Simulation summary

| Formula | Symmetry | System | Method | Remark | Result |
|---|---|---|---|---|---|
| beta-Si₃N₄ | - | sulfur-on-nitrogen substitution, on the N site with 3 Si neighbours at a mean 1.74 Å, net spin 1 μB at charge -2 and 0 μB at charge -3, in a metastable form at charge -2 | DD-r2SCAN | it has rearranged away from the named sites; one charge is never the lowest (negative U); a lower electronic state was found; such barriers missed their lab check, and real ones can be far lower | classical barrier for electron capture at charge state -2 (configuration-coordinate diagram) 0.16 eV; Eb (Marcus), electron capture, q = -2 0.11 eV; Marcus barrier for hole capture in charge state -3 2.19 eV |
| monoclinic HfO₂ | #14 | native hafnium interstitial, net spin 0 μB at charge +4 and 1 μB at charge +3 | DFT-HSE06 | an unsure charge correction; the host also self-traps holes; such barriers missed their lab check, and real ones can be far lower | classical h⁺ capture barrier (CCD curve crossing, q_initial = +3) 1.94 eV; Marcus barrier for hole capture in charge state +3 1.75 eV |
| α-quartz SiO₂ | - | iridium-on-silicon substitution, net spin 2 μB at charge -3 and 1 μB at charge -4 | DD-r2SCAN | the spin is unsure; an unsure charge correction; such barriers missed their lab check, and real ones can be far lower | classical barrier for electron capture at charge state -3 (configuration-coordinate diagram) 0.01 eV; Eb (Marcus), electron capture, q = -3 0.01 eV |
| monoclinic Ga1 In1 O4 Zn1 | #10 | vacancy–hydrogen complex (Va_{Ga}–Hᵢ), with its cations ordered, net spin 0 μB at charge 0 and 1 μB at charge -1, in a metastable form at charge 0 | DD-r2SCAN | one charge is never the lowest (negative U); a lower electronic state was found; the carrier changes its orbital on the way; such barriers missed their lab check, and real ones can be far lower | classical h⁺ capture barrier (CCD curve crossing, q_initial = -1) 0.23 eV; Marcus barrier for hole capture in charge state -1 0.20 eV |
| monoclinic ZrO2 | P21/c | vacancy of Zr, net spin 1 μB at charge -3 and 0 μB at charge -4 | DFT-HSE06 | one charge is never the lowest (negative U); the carrier changes its orbital on the way; the host also self-traps holes; from an extrapolated curve; such barriers missed their lab check, and real ones can be far lower | classical h⁺ capture barrier (CCD curve crossing, q_initial = -4) 0.02 eV |
| beta-Ga₂O₃ | #12 | lithium-on-gallium substitution, on the Ga site with 4 O neighbours at a mean 1.84 Å, net spin 2 μB at charge 0 and 1 μB at charge -1 | DD-r2SCAN | from an extrapolated curve; such barriers missed their lab check, and real ones can be far lower | classical barrier for electron capture at charge state 0 (configuration-coordinate diagram) 0.68 eV |
| bixbyite In₂O₃ | #206 | vacancy–hydrogen complex (Va_{O}–Hᵢ), net spin 0 μB at charge +3 and 1 μB at charge +2 | DD-r2SCAN | one charge is never the lowest (negative U); the pair isn't bound at some charges; the host also self-traps holes; such barriers missed their lab check, and real ones can be far lower | classical h⁺ capture barrier (CCD curve crossing, q_initial = +2) 1.20 eV |
| Si | - | selenium–oxygen complex (Se_{Si}–Oᵢ), net spin 1 μB at charge +1 and 0 μB at charge 0 | DFT-r2SCAN | from an extrapolated curve; such barriers missed their lab check, and real ones can be far lower | classical barrier for electron capture at charge state +1 (configuration-coordinate diagram) 0.41 eV |